Calculations on intermetallic ZnIn2Bi (space group P4/mmm, tetragonal) with r2SCAN+rVV10 yield an electronic density of states at the Fermi level N(EF) of 0.36 per eV per atom.

With r2SCAN+rVV10, we obtain for Na2Tl3AgBr6 (sodium thallium silver bromide) (space group C2/m, monoclinic) an electric field gradient Vzz at Na of 0.173 ×10²¹ V/m², an EFG asymmetry parameter η at the Na site of 0.15, a Na quadrupolar coupling magnitude of 0.435 MHz, a frequency of the uppermost Na NQR line of 0.218 MHz, an electric field gradient Vzz at Ag of -1.67 ×10²¹ V/m² and an EFG asymmetry parameter η at the Ag site of 0.81.

Calculations on La4As2N2Se (space group C2/m) with DFT-HSE06 yield a calculated direct gap Eg^dir of 0.27 eV, a bandgap calculated with spin–orbit coupling (SOC) of 0.24 eV and a calculated min. direct gap (incl. SOC) of 0.27 eV.

Calculations on C5H10ErNO8 (space group P21) with DFT-HSE06 (remark: 4f levels left out) yield a calculated direct gap Eg^dir of 6.44 eV.